First-principles data

GaN (gallium nitride), S–vacancy complex (S$_{N}$–v$_{Ga}$), Cs geometry, charge q = -2 | RPBE at r2SCAN's lattice | mean S–Ga distance (defect S to 3 Ga neighbours) 2.255 Å